1. decomposition of surface-bound CH3CH2OH to surface-bound CH3CH2O and H on Ir(111) with 2.9 coadsorbed PF3 per nm², 1.03 nm² cell: harmonic transition-state theory on r2SCAN+rVV10//rev-vdW-DF2 (remark: the same calculation in rev-vdW-DF2 missed its lab check on clean surfaces' barriers) log10(kf/s⁻¹) at 200 °C 6.7, log10(kf/s⁻¹) at 300 °C 7.7, log10(kf/s⁻¹) at 400 °C 8.4, log10 of the reverse rate constant in s⁻¹ at 300 °C, per site at unit coverages 8.5
2. surface reaction Rh(MeNC(Me)NMe)(CO)2(a) → Rh(CH3NC(CH3)NCH2)(CO)2(a) + H(a) on Rh(111) with a preadsorbed Al density of 11.4 nm⁻², 1.57 nm² cell, Me-amd: N,N'-dimethylacetamidinate: harmonic transition-state theory on rev-vdW-DF2 (remark: this method missed its lab check on clean surfaces' barriers; the surface itself rearranges; the layer rearranges into a higher form than its reference, and a lower one may exist; an adsorbed state may be short-lived; it may split as it lands; the layer has a lower arrangement that the search missed; the search may have missed a lower arrangement of the layer; may be too fast, as any rise to the separated fragments isn't counted) log10(kf/s⁻¹) at 200 °C 4.6, log10(kf/s⁻¹) at 300 °C 6.1, log10(kf/s⁻¹) at 400 °C 7.1
3. the reaction N2O* → NO* + N* on Ru(0001) precovered with 1.3 dmbd per nm², 1.59 nm² cell, dmbd: 2,3-dimethylbutadiene: harmonic transition-state theory on rev-vdW-DF2 (remark: this method missed its lab check on clean surfaces' barriers) log10(kf/s⁻¹) at 200 °C 12.9, log10(kf/s⁻¹) at 300 °C 12.9, log10(kf/s⁻¹) at 400 °C 12.9, log10 of the reverse rate constant in s⁻¹ at 300 °C, per site at unit coverages -6.6, log10(sr) at 300 °C, with sr the reactive sticking coefficient without blocking by the layer 0.0